Computed values

## stannite-type Cu2HgSiTe4
HSE results
computed direct band gap: 0.868 eV

## rhombohedral CrTiSiN (R3m, #160)
PET-OMat-S (machine-learned potential) results
formation energy: -0.71 eV atom⁻¹

## monoclinic SrPt3 (C2/m, #12), substitutional Au impurity at the Pt site (site 2 of 3), 1 in 27
r²SCAN results
substitutional energy: 0.02 eV

## Hf2TiN (Immm)
r2SCAN+D3(BJ)-ATM results
computed band gap: 0.00 eV